Relaxed structures from a DFT study of a free-standing (-111) film of 6 cation layers cut from monoclinic (P21/c) Hf0.5Zr0.5O2; Hf and Zr in alternate planes, bare, doped with 2 Nd for Hf and 1 O vacancy per 44 Å² cell

They can include metastable forms, forms that only their symmetry keeps from distorting, and reference structures, such as a clean host or a free molecule. Many lattices were held, and may come from another functional. Learned potentials proposed many of the starting structures, and made any amorphous part.

A film (10 Hf, 2 Nd, 47 O and 12 Zr atoms), relaxed in r2SCAN+rVV10:
71
Lattice="6.7262 0 0 3.2387 6.5365 0 0 0 32.1" pbc="T T F"
O 8.503 4.365 7
O 5.56 3.517 7.442
O 0.274 0.186 7.547
O 3.406 2.325 7.859
Zr 3.538 4.46 7.86
Hf 5.394 1.57 8.162
O 7.28 6.505 8.197
Zr 2.081 0.862 8.426
Hf 7.142 4.455 8.449
O 7.343 2.315 8.941
O 5.166 5.413 9.143
O 2.362 4.53 9.487
O 5.129 1.876 10.116
O 2.375 1.147 10.507
O 6.891 4.259 10.723
Zr 7.111 2.072 11.048
O 0.199 0.014 11.15
Hf 5.383 5.632 11.276
Zr 8.853 5.001 11.468
O 4.095 4.082 11.613
Hf 3.862 2.063 11.746
O 7.335 6.421 12.04
O 1.907 2.967 12.261
O 5.793 2.157 12.614
O 5.155 6.076 13.291
O 9.097 5.27 13.679
O 3.625 1.852 13.881
Zr 7.104 6.181 14.196
O 6.917 4.137 14.289
Hf 2.132 3.263 14.452
Zr 5.612 2.587 14.62
O 0.844 1.692 14.746
Hf 3.871 6.202 14.878
O 4.103 4.011 15.188
O 5.387 0.577 15.412
O 5.805 6.28 15.786
O 1.912 3.673 16.435
O 5.863 2.871 16.828
O 3.626 5.988 17.029
Zr 3.886 3.788 17.329
O 3.686 1.741 17.457
Hf 5.624 0.856 17.606
Zr 2.372 0.193 17.789
O 7.575 5.826 17.912
Hf 7.349 3.798 18.031
O 0.859 1.609 18.352
O 5.386 4.716 18.573
O 2.571 3.88 18.895
O 5.413 1.242 19.607
O 2.618 0.477 20.018
O 7.112 3.586 20.173
Zr 7.335 1.383 20.53
O 3.715 5.872 20.67
Hf 5.634 4.995 20.79
Zr 2.392 4.309 20.871
O 4.333 3.414 21.016
Hf 4.133 1.407 21.204
O 7.625 5.753 21.422
O 2.111 2.327 21.744
O 6.077 1.51 22.139
O 5.543 5.178 22.858
O 2.583 4.563 23.021
O 3.758 1.098 23.277
Zr 7.527 5.519 23.529
Zr 2.316 2.535 23.92
Nd 5.719 2.001 24.382
O 7.299 3.719 24.442
Nd 4.025 5.438 24.577
O 1.234 1.134 24.786
O 8.675 6.328 24.977
O 3.811 3.184 25.1

A film (10 Hf, 2 Nd, 47 O and 12 Zr atoms), relaxed in r2SCAN+rVV10:
71
Lattice="6.7262 0 0 3.2387 6.5365 0 0 0 31.9" pbc="T T F"
O 8.535 4.262 6.988
O 5.587 3.426 7.437
O 0.302 0.107 7.538
O 3.434 2.26 7.914
Zr 3.564 4.382 7.854
O 7.291 6.421 8.129
Hf 5.42 1.484 8.156
Zr 2.109 0.774 8.425
Hf 7.169 4.376 8.434
O 7.373 2.233 8.945
O 5.194 5.329 9.137
O 2.372 4.513 9.468
O 5.166 1.729 10.116
O 2.406 1.039 10.508
O 6.921 4.17 10.714
Zr 7.137 1.979 11.048
O 3.479 6.466 11.222
Hf 5.414 5.531 11.278
O 4.105 3.977 11.535
Zr 8.884 4.903 11.464
Hf 3.894 1.967 11.741
O 7.369 6.319 12.062
O 1.936 2.872 12.254
O 5.808 2.149 12.597
O 5.21 5.84 13.314
O 9.126 5.127 13.691
O 3.665 1.725 13.868
Zr 7.138 6.05 14.208
Hf 2.167 3.12 14.454
O 6.965 4.027 14.466
O 0.842 1.536 14.597
Zr 5.645 2.443 14.633
Hf 3.912 6.065 14.884
O 4.137 3.868 15.22
O 5.419 0.431 15.446
O 5.827 6.359 15.78
O 1.993 3.256 16.461
O 5.848 2.611 16.84
O 3.68 5.792 17.018
Zr 3.897 3.57 17.385
Hf 5.72 0.618 17.659
O 7.569 5.611 17.739
Zr 5.631 6.514 17.825
Hf 7.374 3.596 18.026
O 3.874 1.552 18.114
O 0.869 1.487 18.387
O 5.398 4.528 18.518
O 2.563 3.75 18.871
O 5.847 0.261 19.742
O 2.323 0.11 19.983
O 7.042 3.471 20.15
Zr 0.712 1.346 20.67
Nd 4.101 1.451 20.802
Nd 2.311 4.644 20.949
Zr 5.699 4.849 21.022
O 4.263 3.605 21.168
O 7.309 5.912 21.822
O 2.072 2.248 21.897
O 4.065 6.073 22.002
O 6.123 1.851 22.087
O 5.854 4.441 23.234
O 4.005 1.377 23.342
O 8.863 4.472 23.386
Zr 7.324 5.953 23.843
Hf 2.39 2.49 23.931
Zr 5.705 2.42 23.968
Hf 3.978 5.479 23.964
O 2.241 0.155 24.608
O 5.923 0.197 24.567
O 4.018 3.504 24.793
O 7.417 2.629 24.912

A film (10 Hf, 2 Nd, 47 O and 12 Zr atoms), relaxed in r2SCAN+rVV10:
71
Lattice="6.7262 0 0 3.2387 6.5365 0 0 0 32.1" pbc="T T F"
O 8.5 4.382 7.005
O 5.557 3.54 7.451
O 0.27 0.218 7.555
O 3.402 2.364 7.901
Zr 3.533 4.491 7.867
Hf 5.39 1.596 8.171
O 7.267 6.533 8.172
Zr 2.077 0.889 8.439
Hf 7.137 4.487 8.454
O 7.341 2.344 8.959
O 5.161 5.441 9.151
O 2.347 4.601 9.486
O 5.131 1.864 10.13
O 2.373 1.16 10.523
O 6.888 4.287 10.73
Zr 7.104 2.096 11.064
O 0.203 0.046 11.216
Hf 5.382 5.651 11.293
Zr 8.852 5.022 11.476
O 4.076 4.099 11.569
Hf 3.864 2.087 11.757
O 7.337 6.44 12.07
O 1.904 2.991 12.27
O 5.779 2.251 12.619
O 5.173 5.985 13.323
O 9.092 5.259 13.703
O 3.633 1.851 13.886
Zr 7.105 6.178 14.218
Hf 2.136 3.247 14.458
O 6.932 4.151 14.46
O 7.539 1.665 14.629
Zr 5.613 2.569 14.658
Hf 3.871 6.195 14.902
O 4.102 4 15.232
O 5.381 0.562 15.475
O 5.795 6.452 15.788
O 1.959 3.388 16.469
O 5.839 2.767 16.866
O 3.641 5.947 17.032
Zr 3.864 3.716 17.389
Hf 5.665 0.756 17.71
Zr 2.366 0.171 17.811
O 7.535 5.752 17.804
O 3.802 1.697 17.946
Hf 7.373 3.719 18.035
O 0.808 1.587 18.431
O 5.379 4.698 18.556
O 2.542 3.952 18.858
O 5.754 0.413 19.875
O 2.37 0.33 19.984
O 7.05 3.497 20.143
Zr 7.412 1.423 20.726
Zr 5.611 4.913 20.735
O 4.279 3.581 21.022
Nd 9.016 4.701 21.017
Nd 4.063 1.363 21.297
O 2.064 2.415 21.938
O 4.204 6.095 21.999
O 7.007 5.535 22.077
O 6.111 1.864 22.299
O 2.411 4.679 23.339
O 3.877 1.206 23.632
Hf 2.396 2.702 23.934
Hf 3.997 5.762 24.127
Zr 7.385 5.644 24.174
O 1.08 1.221 24.34
Zr 5.827 2.088 24.271
O 4.238 3.518 24.604
O 7.264 3.577 24.583
O 5.76 0.065 25.049
O 5.706 5.704 25.095

A film (10 Hf, 2 Nd, 47 O and 12 Zr atoms), relaxed in r2SCAN+rVV10:
71
Lattice="6.7262 0 0 3.2387 6.5365 0 0 0 32.3" pbc="T T F"
O 8.648 4.274 6.986
O 5.699 3.435 7.43
O 0.421 0.086 7.54
O 3.551 2.228 7.836
Zr 3.683 4.373 7.845
Hf 5.534 1.481 8.146
O 7.428 6.41 8.194
Zr 2.228 0.771 8.423
Hf 7.285 4.36 8.434
O 7.481 2.223 8.918
O 5.311 5.324 9.156
O 2.515 4.423 9.471
O 5.266 1.795 10.097
O 2.515 1.066 10.493
O 7.029 4.17 10.699
Zr 7.248 1.987 11.033
O 3.594 6.459 11.15
Hf 5.534 5.55 11.278
Zr 8.975 4.924 11.436
Hf 4.013 1.964 11.742
O 4.253 4.007 11.664
O 7.457 6.336 12.018
O 2.049 2.886 12.23
O 5.948 2.03 12.595
O 5.34 6.102 13.355
O 9.169 5.202 13.58
O 3.747 1.778 13.881
O 7.03 4.055 14.185
Zr 7.252 6.075 14.273
Hf 2.272 3.192 14.39
Zr 5.699 2.574 14.606
Hf 3.876 6.142 14.72
O 1.063 1.657 14.917
O 4.249 4.047 15.032
O 5.569 0.548 15.161
O 2.103 4.022 16.238
O 6.676 6.049 16.369
O 5.597 2.745 16.718
O 3.939 6.028 16.753
Zr 3.874 3.89 17.326
Nd 5.45 0.543 17.59
O 3.349 1.965 17.754
Zr 2.215 0.299 17.914
Nd 7.295 3.712 17.9
O 7.423 1.489 18.492
O 5.362 4.836 18.617
O 2.489 4.715 18.807
O 5.327 1.072 19.811
O 2.559 0.43 20.034
O 7.126 3.571 20.281
Zr 7.221 1.378 20.631
O 4.172 3.402 20.809
Hf 5.577 4.95 20.842
Zr 2.301 4.393 20.972
O 3.688 5.935 21.016
Hf 4.027 1.366 21.303
O 7.472 5.744 21.623
O 2.101 2.295 21.803
O 5.92 1.787 22.218
O 5.369 5.016 22.862
O 2.481 4.485 23.14
O 3.793 1.069 23.412
Hf 2.327 2.523 23.871
Zr 7.221 5.427 23.942
O 1.013 0.939 24.101
Zr 5.76 1.811 24.209
O 7.216 3.362 24.439
Hf 4.089 5.404 24.374
O 4.069 3.227 24.806
O 8.872 6.385 24.903
O 5.818 5.604 25.314

A film (10 Hf, 2 Nd, 47 O and 12 Zr atoms), relaxed in r2SCAN+rVV10:
71
Lattice="6.7262 0 0 3.2387 6.5365 0 0 0 32.3" pbc="T T F"
O 8.651 4.311 6.99
O 5.659 3.55 7.409
O 0.411 0.226 7.509
O 4.084 0.027 7.889
Zr 3.651 4.527 7.878
Hf 5.515 1.599 8.114
O 3.547 2.447 8.161
Zr 2.212 0.892 8.411
Hf 7.246 4.523 8.401
O 7.462 2.367 8.901
O 5.311 5.465 9.155
O 9.111 4.903 9.428
O 5.326 1.614 10.09
O 2.461 1.118 10.506
O 7.008 4.231 10.677
Zr 7.242 2.048 11.013
O 4.117 4.009 11.271
Hf 5.483 5.563 11.324
O 0.388 0 11.495
Zr 8.934 5.009 11.451
Hf 4.045 2.037 11.666
O 7.357 6.404 12.027
O 2.004 2.987 12.268
O 5.939 2.319 12.499
O 5.294 5.231 13.458
O 9.102 5.12 13.717
O 3.86 1.954 13.789
Zr 2.329 3.111 14.393
Nd 7.184 6.289 14.4
O 1.243 1.411 14.548
Nd 5.831 2.897 14.713
Zr 3.89 6.047 14.958
O 3.855 3.914 15.516
O 5.68 0.688 15.568
O 7.882 3.828 16.002
O 5.67 5.827 16.047
O 5.692 2.856 17.138
O 3.512 5.908 17.244
O 3.506 1.707 17.31
Zr 3.883 3.802 17.564
Hf 5.558 0.836 17.671
Zr 2.274 0.205 17.876
Hf 7.242 3.853 18.031
O 7.502 5.861 18.071
O 7.499 1.63 18.395
O 5.341 4.737 18.719
O 2.417 3.789 18.924
O 5.295 1.327 19.682
O 2.504 0.512 20.068
O 7.026 3.608 20.267
Zr 7.247 1.427 20.541
O 3.55 5.907 20.611
Hf 5.527 5.014 20.841
Zr 2.24 4.389 21.011
O 4.203 3.454 21.108
Hf 4.017 1.405 21.263
O 7.448 5.775 21.584
O 2.037 2.324 21.809
O 5.971 1.584 22.19
O 5.234 5.446 22.811
O 2.473 4.597 23.135
O 3.767 1.177 23.378
Hf 2.304 2.611 23.851
Zr 7.179 5.557 23.9
O 7.108 3.484 24.142
Zr 5.73 1.898 24.164
O 1.007 1.109 24.392
Hf 4.05 5.528 24.406
O 4.056 3.329 24.765
O 8.82 6.473 24.88
O 5.815 5.612 25.31

A film (10 Hf, 2 Nd, 47 O and 12 Zr atoms), relaxed in r2SCAN+rVV10:
71
Lattice="6.7262 0 0 3.2387 6.5365 0 0 0 32.4" pbc="T T F"
O 8.582 4.28 7.014
O 5.628 3.456 7.455
O 0.35 0.12 7.552
O 3.481 2.289 7.945
Zr 3.603 4.407 7.892
O 7.331 6.446 8.124
Hf 5.47 1.508 8.162
Zr 2.155 0.801 8.429
Hf 7.215 4.399 8.454
O 7.419 2.255 8.942
O 5.244 5.354 9.167
O 2.4 4.552 9.503
O 5.23 1.74 10.123
O 2.429 1.068 10.511
O 6.953 4.158 10.742
Zr 7.188 1.988 11.067
Hf 5.453 5.539 11.281
O 3.519 6.467 11.278
O 4.138 3.972 11.53
Zr 8.892 4.907 11.523
Hf 3.948 1.968 11.722
O 7.36 6.344 12.033
O 1.953 2.844 12.329
O 5.908 2.103 12.657
O 5.162 5.717 13.364
O 9.145 5.118 13.71
O 3.755 1.93 13.808
O 7.079 3.816 14.423
Nd 7.137 6.155 14.449
Zr 5.526 2.692 14.627
Hf 2.229 3.079 14.59
Zr 3.856 6.081 14.81
O 5.757 0.807 15.287
O 1.849 1.156 15.343
O 4.056 3.98 15.327
O 1.945 3.705 16.568
O 5.788 3.034 16.909
O 3.94 5.96 16.919
O 7.053 5.833 17.022
Zr 3.843 3.891 17.516
Nd 5.599 0.745 17.695
O 3.572 1.908 17.801
Zr 2.274 0.374 17.921
Hf 7.255 3.934 18.049
O 7.59 1.813 18.529
O 5.39 4.893 18.752
O 2.37 4.686 18.892
O 5.41 1.212 19.9
O 2.586 0.563 20.086
O 7.122 3.717 20.254
Zr 7.295 1.532 20.658
O 4.185 3.524 20.88
Hf 5.587 5.088 20.898
Zr 2.305 4.523 21.045
O 3.696 6.056 20.99
Hf 4.073 1.5 21.354
O 7.488 5.858 21.683
O 2.112 2.446 21.864
O 5.974 1.93 22.274
O 5.369 5.194 22.927
O 2.512 4.635 23.209
O 3.824 1.22 23.453
Hf 2.358 2.671 23.934
Zr 7.24 5.576 24.009
O 1.047 1.092 24.195
Zr 5.794 1.96 24.26
O 7.241 3.515 24.486
Hf 4.11 5.552 24.451
O 4.097 3.369 24.871
O 8.891 6.536 24.961
O 5.847 5.744 25.386
